N4SeSr8 (No. 216)
functional: DFT-PBEsol
m_h* (harmonic average over directions): 0.635 m_0
Hill-averaged shear modulus G_H: 6.94 GPa
Young's modulus (Voigt–Reuss–Hill average): 19.72 GPa
C11: 43.10 GPa
C12: 39.96 GPa
C44: 16.39 GPa

Al6O12Te (No. 148)
functional: PBEsol+SOC
m_h* (harmonic average over directions): 1.101 m_0

CdS3Zn2 (No. 119), ε_biax = +1.5% in the (001) plane
functional: AM05+U
m_h* (harmonic average over directions): 0.391 m_0

ILaLiN (No. 160)
functional: MGGAC
m_h* (harmonic average over directions): 1.161 m_0

SrCO3 (Imm2)
functional: r²SCAN+D3(BJ)
remark: doubtful
m_h* (harmonic average over directions): 3.826 m_0

InIrLiTa (No. 216)
functional: DFT-r2SCAN
m_h* (harmonic average over directions): 0.339 m_0

ordered MgSe0.5Te0.5 (No. 166)
functional: AM05
m_h* (harmonic average over directions): 0.298 m_0

ordered Ba0.75Sr0.25C2 (No. 5)
functional: r²SCAN+D3(BJ)-ATM
remark: doubtful
m_h* (harmonic average over directions): 4.452 m_0

As2H2O6Zr (No. 164)
functional: DFT (LDA)
m_h* (harmonic average over directions): 1.786 m_0

ordered Mo0.25W0.75O3 (No. 1)
functional: DFT-PBEsol
remark: doubtful
m_h* (harmonic average over directions): 1.728 m_0

HfPbSe3 (No. 2)
functional: DFT-r2SCAN
m_h* (harmonic average over directions): 0.589 m_0

Mg2SnGeN4 (I-4)
functional: DFT-PBEsol
m_h* (harmonic average over directions): 0.610 m_0
Hill-averaged shear modulus G_H: 68.74 GPa
Young's modulus (Voigt–Reuss–Hill average): 177.3 GPa
C11: 199.0 GPa
C12: 102.3 GPa

LaRbSeTe (No. 160)
functional: TASK
m_h* (harmonic average over directions): 0.759 m_0

ordered In0.5Al0.5Se (No. 2)
functional: DFT (LDA)
m_h* (harmonic average over directions): 0.295 m_0

K3S2Se2Ta (No. 42)
functional: r²SCAN+D3(BJ)
m_h* (harmonic average over directions): 1.131 m_0

Zn2SnGeN4 (I-4)
functional: DFT (LDA)
m_h* (harmonic average over directions): 0.271 m_0

Li2Be2PBi (P4mm)
functional: DFT-PBEsol
remark: doubtful: the gap is so narrow that the bands may be inverted
m_h* (harmonic average over directions): 0.228 m_0

Ga4In2S3Se2Te (No. 8)
functional: r²SCAN+D3(BJ)
m_h* (harmonic average over directions): 0.671 m_0
ω_max(Γ) of the simulation cell: 338.6 1/cm
enthalpy of mixing ΔH_mix from the Cm end members InGa2Te2Se and InGa2S2Se: 4.588 meV atom⁻¹

C2SiTi (No. 160)
functional: r²SCAN+D3(BJ)
remark: doubtful
m_h* (harmonic average over directions): 0.780 m_0

GeO6SSr (No. 149)
functional: DFT (LDA)
remark: doubtful
m_h* (harmonic average over directions): 4.914 m_0

CaINSr (No. 166)
functional: DFT (LDA)
remark: doubtful
m_h* (harmonic average over directions): 0.580 m_0

NO2SrTa (No. 99)
functional: SCAN
m_h* (harmonic average over directions): 0.528 m_0

ordered Cd0.25Mg0.75Te (No. 25)
functional: DFT-r2SCAN
m_h* (harmonic average over directions): 0.411 m_0

Ag2AsBiSc4Se4 (No. 21)
functional: MS0
remark: doubtful
m_h* (harmonic average over directions): 1.316 m_0